With DFT-PBEsol, we obtain for Rb2CaCl2I2 in I4/mmm (+1% biaxial strain in the (001) plane) a calculated direct band gap of 4.064 eV.